Simulation summary

LiAgF4 (space group C2/c) by HSE06 => calculated direct gap Eg^dir 3.45 eV, calculated electronic band gap Eg with SOC included 3.32 eV
Au2PtY (space group Pmmn, #59), (001) facet by r2SCAN => surface energy 1.0 J/m^2
NiPtSi2 (space group Pmn21), interstitial H by r2SCAN (remark: in a cell of 16 atoms) => Eb of one added H atom -1.11 eV, relaxation volume Ω_rel of an interstitial hydrogen atom 4.0 Å3
TlRh (space group P6/mmm, #191) by r2SCAN+rVV10 => volume 20 Å3/atom